DFT-r2SCAN run on amorphous Ga-Zn oxide (Ga:Zn = 2:1), Ga atom (bonded to 4 O at 1.79 to 1.99 Å), defect-free, quenched sample 4 (remark: such values missed their lab check; a learned potential made the glass) finished: ⁷¹Ga C_Q = -31.1 MHz, quadrupolar asymmetry parameter η_Q = 0.81
DFT-r2SCAN run on amorphous Ga-Zn mixed oxide with a molar Ga-to-Zn ratio of 1:1, Ga atom (bonded to 5 O; to 4 O without the defect; 3.43 Å from the defect) at interstitial H (charge -1; as H on metal; nearest metals Ga at 1.6 Å, Ga at 2.5 Å, Zn at 2.7 Å, Ga at 2.8 Å and Zn at 3.0 Å) (remark: such values missed their lab check; a learned potential made the glass; usually not the lowest form at this charge; includes a lasting rearrangement of the glass) finished: ⁷¹Ga C_Q = -21.3 MHz, quadrupolar asymmetry parameter η_Q = 0.88
LAK on r²SCAN geometries run on amorphous Ga-Zn mixed oxide with a molar Ga-to-Zn ratio of 5:1, Ga atom (bonded to 5 O; 3.16 Å from the defect) at an O vacancy holding one H (charge -1; as H on metal; the missing O was bonded to 3 Ga; nearest metals Ga at 1.6 Å, Ga at 1.7 Å, Ga at 2.1 Å, Ga at 3.2 Å and Ga at 3.6 Å) (remark: such values missed their lab check; a learned potential made the glass; metals trap two of the electrons) finished: ⁷¹Ga C_Q = 15.8 MHz
DFT-r2SCAN run on a-InGaZnO (In:Ga:Zn = 1:2:1), Ga atom (bonded to 4 O at 1.84 to 1.98 Å), pristine, quenched model 5 (remark: such values missed their lab check; a learned potential made the glass) finished: ⁷¹Ga C_Q = 23.7 MHz, quadrupolar asymmetry parameter η_Q = 0.24